Compound & Symmetry & Case & Functional & DOS near E$_F$ (about ±0.4 eV) [states/eV per atom] \\
\hline
HfSnSe2Te2 & P-3m1 & Bi substituting for Hf, 1 in 4 & OFR2 & 0.241 \\